DFT-r2SCAN gives P-for-Rh substitution at the Σ5 (310)[001] symmetric tilt grain boundary in RhAl of CsCl type (substitutional at the most compressed Rh site, one solute per 0.84 nm²) (remark: not checked against measurements) an energy change on moving the solute from a substitutional site in bulk RhAl to the segregation site of -0.64 eV.